We ran PET-OMAD-S (machine-learned potential) on orthorhombic Br3InMg (Pnma, #62) and found that its formation energy is -1.26 eV per atom.

We ran vdW-DF-cx on monoclinic Cd2Na2Rb2SeTe3 (Pm, #6) and found that its formation energy is -0.90 eV per atom.